First-principles data

Task: estimate the PET-OMat-S (machine-learned potential) result for B2NP [P-4m2].
Answer: B0 220 GPa

Q: What does PBEsol give for RbLiPdF6 [P312]?
A: The B0 is 27 GPa.

Task: estimate the PBEsol result for trigonal CaScAu2Pb2 [P-3m1] (remark: doubtful: it relaxed to a cell whose proportions differ from the given one's by over 8%).
Answer: B0 59 GPa

Task: estimate the vdW-DF-cx result for orthorhombic Ca2PtO4 [Pbam].
Answer: B0 127 GPa

Q: What does PET-MAD-S 1.6+D3(BJ) (machine-learned potential) give for tetragonal Sr2TeH2 [I4/mmm]?
A: The B0 is 38 GPa.

Task: estimate the AM05 result for trigonal ZrAg5O3 [P31m].
Answer: B0 87 GPa

Q: What does LDA give for rhombohedral Y2SbSe [R-3m]?
A: The B0 is 80 GPa.

Q: What does PBEsol give for monoclinic In2Ga2N3Sb [Pm]?
A: The B0 is 103 GPa.

Q: What does WC give for tetragonal ZnCd2HgS4 [P-42m]?
A: The B0 is 66 GPa.

Q: What does PET-MAD-S 1.6 (machine-learned potential) give for tetragonal Mg2HgZnS4 [P-4m2]?
A: The B0 is 61 GPa.

Q: What does MACE-MPA-0 (machine-learned potential) give for tetragonal ScZr3Ge2 [P-4m2]?
A: The B0 is 96 GPa.

Q: What does r2SCAN give for monoclinic LiVO3 [Cm]?
A: The B0 is 45 GPa.

Q: What does SevenNet-l3i5+D3(BJ) (machine-learned potential) give for rhombohedral Tl2Ga2Se3Te [R3m]?
A: The B0 is 26 GPa.

Q: What does BLYP give for RuPtP [F-43m]?
A: The B0 is 185 GPa.

Q: What does PBEsol give for trigonal Ti3V3C4Si2 [P3m1]?
A: The B0 is 217 GPa.

Q: What does HSE06+D3(BJ) give for trigonal Ti2Mo2S5Te3 [P3m1]?
A: The B0 is 54 GPa.

Q: What does r2SCAN give for monoclinic InGaAlN3 [Cm]?
A: The B0 is 180 GPa.

Q: What does PET-OMat-S (machine-learned potential) give for rhombohedral Rb3Ag3Sb2 [R-3m]?
A: The B0 is 15 GPa.

Task: estimate the PBEsol result for orthorhombic V2TaNbC4 [Pmm2].
Answer: B0 321 GPa

Q: What does r2SCAN give for orthorhombic Pt2CuIn [Cmmm]?
A: The B0 is 186 GPa.

Q: What does PBEsol give for monoclinic In2Al3GaAs4Sb2 [Cm]?
A: The B0 is 58 GPa.

Q: What does AFQMC give for cubic perovskite BaSiO3?
A: The B0 is 212 GPa.

Q: What does PET-MAD-S 1.6 (machine-learned potential) give for monoclinic Cs2K2Cd4AsP3 [Cm]?
A: The B0 is 32 GPa.

Q: What does PBEsol give for W2VC2Si [Amm2]?
A: The B0 is 272 GPa.